DFT results

BiLaMg<sub>2</sub>O<sub>6</sub> (No. 146) was studied in HSEsol, where its theoretical E<sub>g</sub> equals 3.13 eV.
Within HSE06, AlYCO (No. 166) is found to have a theoretical E<sub>g</sub> of 1.28 eV.
AlB<sub>5</sub>N<sub>6</sub> (No. 156) (-1.2% biaxial strain in the (10-10) plane) was studied in PBE0@PBE, where its theoretical E<sub>g</sub> equals 5.48 eV.
Within vdW-DF-C09, C2H3P (Cmc21) (at 1.5 GPa) is found to have a theoretical E<sub>g</sub> of 2.41 eV.
Within LDA, Mo<sub>2</sub>WSi<sub>2</sub>C<sub>5</sub> (No. 160) is found to have a theoretical E<sub>g</sub> of 0.00 eV.
Within r2SCAN, Cu<sub>2</sub>Fe<sub>3</sub>Ir<sub>3</sub> (No. 65) (-2.4% biaxial strain in the (001) plane) is found to have a theoretical E<sub>g</sub> of 0.00 eV.
Within HSE06, Ta<sub>2</sub>Mg<sub>2</sub>SrO<sub>8</sub> (No. 160) is found to have a theoretical E<sub>g</sub> of 5.01 eV.
AuNb (No. 123) was studied in PBEsol+DMFT, where its theoretical E<sub>g</sub> equals 0.00 eV.
As measured, Nb3Se4 (P63/m) has a band gap of 0 eV (Nb3Te4 type, a metal, no gap). Nb<sub>3</sub>Se<sub>4</sub> (No. 176) was studied in HSE06, where its theoretical E<sub>g</sub> equals 0.00 eV.
In the lab, unstrained Nb (Im-3m) shows a band gap of 0 eV (a metal, no gap). Within HISS+SOC, niobium (-1.6% biaxial strain in the (110) plane) is found to have a theoretical E<sub>g</sub> of 0.00 eV.
InPbAsSe (No. 160) was studied in WC, where its theoretical E<sub>g</sub> equals 0.31 eV.
Within PBEsol, Pt<sub>7</sub>PdW<sub>2</sub>Mo<sub>2</sub> (No. 25) is found to have a theoretical E<sub>g</sub> of 0.00 eV.
TaIrCo4 (F-43m) was studied in PBEsol+SOC, where its theoretical E<sub>g</sub> equals 0.00 eV.
InCo<sub>2</sub>Nb<sub>2</sub> (No. 127) was studied in PBEsol, where its theoretical E<sub>g</sub> equals 0.00 eV.
Al<sub>4</sub>AgMgBa<sub>2</sub> (No. 12) (-1.6% uniaxial strain along [010]) was studied in HSE06, where its theoretical E<sub>g</sub> equals 0.00 eV.
Within N12, Ni<sub>2</sub>PdPt (No. 166) (no spin) is found to have a theoretical E<sub>g</sub> of 0.00 eV.